Computed values

According to r2SCAN meta-GGA, tetragonal Ti₂Mo₂Ru (space group I4/mmm, no. 139) (uniaxial strain ∥ [100]: +2.4%, transverse dimensions constant) has a computed bandgap energy of 0.0 eV.
According to DFT (PBEsol), monoclinic ordered Ni₂In₀.₅Ga₂.₅ (space group Cm, no. 8) has a computed bandgap energy of 0.0 eV.
At the HSE06 hybrid DFT level, Ag2CdGeSe3Te (space group Cm) (+1% uniaxial strain along [100]) shows a computed bandgap energy of 0.7 eV.
According to DFT (PBEsol), rhombohedral Pt₃Cu₄ (space group R3m, no. 160) has a computed bandgap energy of 0.0 eV.
At the DFT-LDA level, rhombohedral ordered Al₀.₅Ga₀.₅ (space group R3̄m, no. 166) (-1% equibiaxial strain in (0001)) shows a computed bandgap energy of 0.0 eV.
At the r²SCAN+D3(BJ) level, orthorhombic C₁₃H₉NSe (space group P2₁2₁2₁, no. 19) (pressure: 4 GPa) shows a computed bandgap energy of 2.3 eV.
At the HSE06 hybrid DFT level, orthorhombic MoOs₃ (space group Pmmn, no. 59) ((100)-plane biaxial strain: +1.5%, cell clamped out of plane) shows a computed bandgap energy of 0.0 eV.
At the vdW-DF-C09 level, Cu2MnHfS4 (space group I-42m) (+2% biaxial strain in the (010) plane) shows a computed bandgap energy of 1.1 eV.
At the HSE06+D3 level, monoclinic ScSb₃Se₄Te₂ (space group Cm, no. 8) ([010] axis strained uniaxially by -3%) shows a computed bandgap energy of 0.9 eV.
At the HSE06 hybrid DFT level, orthorhombic Cr₂OSBr₂ (space group Pmmn, no. 59) (pressure: 1 GPa) shows a computed bandgap energy of 2.1 eV.
According to HSE06 hybrid DFT, Pb4CdS4Te (space group I4/m) has a computed bandgap energy of 1.2 eV.
At the HSE06 hybrid DFT level, V3CuN (space group Pm-3m) (on the lattice of Co3CuN) shows a computed bandgap energy of 0.0 eV.
According to HSE06 hybrid DFT, cubic Sr₃SnSe (space group Pm3̄m, no. 221) has a computed bandgap energy of 0.3 eV.
At the DD-r²SCANH level, trigonal Mg₂BeCd₃S₆ (space group P3m1, no. 156) shows a computed bandgap energy of 3.2 eV.
According to SOGGA11, tetragonal Ba₄Si₃O₁₀ (space group I4/mmm, no. 139) has a computed bandgap energy of 2.5 eV.
At the DFT-LDA level, trigonal TiCo₂As₂ (space group P3̄m1, no. 164) ([11̄00] axis strained uniaxially by +0.5%) shows a computed bandgap energy of 0.0 eV.
According to DFT-LDA, tetragonal La₂Cu₂O₅ (space group P4₂/m, no. 84) has a computed bandgap energy of 0.0 eV.
According to HISS, rhombohedral CrSnS₂ (space group R3̄m, no. 166) (spin spiral with a rotation angle of 120°) has a computed bandgap energy of 0.0 eV.
At the HSE06 hybrid DFT level, Cs2Cu2Cd2Se3S (space group Cm) (+2.25% uniaxial strain along [100]) shows a computed bandgap energy of 2.8 eV.
At the TM level, tetragonal Fe₃CoPd₂Ni₆ (space group P4mm, no. 99) shows a computed bandgap energy of 0.0 eV.
At the HSE06 hybrid DFT level, monoclinic Ti₃Te₄ (space group C2/m, no. 12) (pressure: 3 GPa) shows a computed bandgap energy of 0.0 eV.
At the DFT-LDA level, tetragonal cadmium gallium telluride (CdGa₂Te₄) (space group P4̄2m, no. 111) (constrained to the MgGa₂Te₄ lattice) shows a computed bandgap energy of 0.5 eV.
According to DFT (PBEsol), tetragonal TiTa₇ (space group P4/mmm, no. 123) ([001] axis strained uniaxially by +2%) has a computed bandgap energy of 0.0 eV.
According to r²SCAN+D4, Ga2AlPAs2 (space group P3m1) has a computed bandgap energy of 1.5 eV.
At the HSE06+D3 level, CS2 (space group P42/mnm) (at 4 GPa) shows a computed bandgap energy of 2.9 eV.
According to PBEsol+DMFT, tetragonal MnCu₄Hg₅ (space group P4/mmm, no. 123) (-1.2% equibiaxial strain in (001)) has a computed bandgap energy of 0.0 eV.
At the HSE06+D3(BJ) level, trigonal TiMo₂S₈ (space group P3̄m1, no. 164) shows a computed bandgap energy of 0.6 eV.
According to r²SCAN+D3(BJ), SeO2 (space group I41/amd) has a computed bandgap energy of 0.2 eV.
At the DFT (PBEsol) level, cubic MgTi₂O₄ (space group Fd3̄m, no. 227) ([111] axis strained uniaxially by +2.4%) shows a computed bandgap energy of 0.0 eV.
At the r2SCAN meta-GGA level, orthorhombic TaGeW₂Si₂ (space group Amm2, no. 38) (pressure: 10 GPa) shows a computed bandgap energy of 0.0 eV.
According to HSE06+D3(BJ), C2N2S3 (space group Pnma) has a computed bandgap energy of 3.7 eV.
At the DFT (PBEsol) level, CsZnH3 (space group Pm-3m) shows a computed bandgap energy of 0.0 eV.